Calculated properties

the reaction SiI2CH2CHCH2* → CH2CHCH2* + SiI2* on Ni/Si-terminated NiSi(010) (axes b < a < c); harmonic transition-state theory on r²SCAN+rVV10//rev-vdW-DF2 (remark: the same calculation in rev-vdW-DF2 missed its lab check on barriers; further bonds break past the saddle); decadic logarithm of the forward rate coefficient in s⁻¹ at 200 °C: -3.8; decadic logarithm of the forward rate coefficient in s⁻¹ at 300 °C: -0.7; decadic logarithm of the forward rate coefficient in s⁻¹ at 400 °C: 1.5; log10 kb (s⁻¹ per site, unit coverages) at 300 °C: -1.8
wurtzite ZnO (space group P63mc), Ir on Zn's site, charge 0, spin 3/2, about C3v symmetry, nucleus: O with 4 Zn at 1.97 to 1.98 Å, 3.31 Å from the atom with the most spin; HSE06 hybrid DFT; integrated p spin density inside the atomic PAW sphere: 0.002 electrons